According to HSE06, W on the Hf site (W_Hf) in HZO in Pc (polar orthorhombic phase, Hf and Zr in alternate (001) planes, charge +1, spin 1/2, about C1 symmetry, nucleus: W with 7 O at 1.93 to 2.21 Å, part of the defect and with the most spin) (remark: transition-metal guests' couplings missed their lab check; much of the isotropic part may be the PAW potential's error; the PAW potential made test molecules' isotropic parts too large; the orbital term is left out, and may be large; the isotropic part lacks core polarization; in a test radical the isotropic part was over 25% off the all-electron value) has a smallest-magnitude principal value of A(¹⁸³W) of -114 MHz, a ¹⁸³W hyperfine tensor principal value of intermediate magnitude of -169 MHz and a ¹⁸³W principal hyperfine coupling constant of largest magnitude of -243 MHz.